DFT results

Within LAK on r²SCAN geometries, an O atom (bonded to 1 Ga and 2 Zn; 4.00 Å from the defect) at interstitial H (charge +1; as a hydroxyl; nearest metals Zn at 2.4 Å, Zn at 2.6 Å, Zn at 2.6 Å, Zn at 3.0 Å and Ga at 3.0 Å) in amorphous gallium zinc oxide with an atomic Ga:Zn ratio of 1:5 (remark: such values missed their lab check; a learned potential made the glass) is found to have a NQCC C_Q for ¹⁷O of 3.45 MHz.